Calculated properties

| Formula | Space group | System | Method | Remark | Result |
|---|---|---|---|---|---|
| TaAl3 | No. 65 | - | GGA-PBEsol | - | minimum optical phonon frequency ω_min at the Γ point (imaginary modes negative) 60.96 cm^-1 |
| TaWSe4 | - | sheet | r²SCAN | - | avg. NN distance rNN 2.552 Å; thickness t measured between outermost atomic centres 3.365 Å; lattice parameter along the a axis 3.404 Å; lattice parameter b 5.895 Å; mean distance between the tantalum site and the 6 closest atoms 2.583 Å |
| HfTa2NbN4 | No. 156 | P3m1 chemical order, 20% hetero-pairs | MACE-MPA-0 (machine-learned potential) | - | cell volume per atom 10.9 Å³/atom |
| PtPdNi2Si4 | No. 6 | - | rSCAN | doubtful: it includes the strain energy of another functional's geometry | ΔEf -0.52 eV atom⁻¹ |
| InGaPAs | No. 8 | - | LDA | - | cell volume per atom 23.5 Å³/atom |
| NaEuZn2 | No. 123 | - | GGA-PBE | not the ground state | ΔEf -0.07 eV atom⁻¹ |
| HfZrGe2O8 | No. 3 | shear strain of +3.38% between the [010] and [001] directions | mBJ | - | hole conductivity effective mass (directional harmonic mean) 2.019 m_0 |
| KCo4In2 | No. 140 | - | GGA-PBE | - | cell volume per atom 18.8 Å³/atom |
| AlN | - | sheet, isotropic in-plane strain of -1.6% | GGA-PBE | - | avg. NN distance rNN 1.781 Å; thickness t measured between outermost atomic centres 0.000 Å; distance from aluminum to the closest atom in its first coordination shell 1.781 Å; longest Al bond length in the first coordination shell 1.781 Å |
| ZrIn3N4 | No. 221 | - | MACE-MPA-0 (machine-learned potential) | without LO-TO splitting | highest-frequency Γ mode without LO–TO splitting 387 cm^-1 |
| TiMoN2 | No. 194 | - | LDA | - | electronic DOS in a window of about ±0.2 eV centered on the Fermi energy 0.393 states/eV per atom |
| hexagonal GaN | - | -1% strain applied along the [1-100] axis | WC | doubtful | uniaxial tensile stress (negative in compression) -3.165 GPa |